DFT results

monoclinic C10H14O2 in P2_1 by r²SCAN with spin–orbit coupling => hole-band spin splitting 0.00 meV, magnitude of the conduction-band spin splitting 0.00 meV
CuAgAu4 in C2/m by r²SCAN => ε1 at 633 nm -10, absorptive part ε2 of the complex permittivity for 633 nm light 4.2
hexagonal SrIrAl9 in P6_3/mmc by r²SCAN => ε1 at 633 nm -2.7, absorptive part ε2 of the complex permittivity for 633 nm light 32
hexagonal Dy3CuGeS7 in P6_3 by r²SCAN => volume 20.3 A^3/atom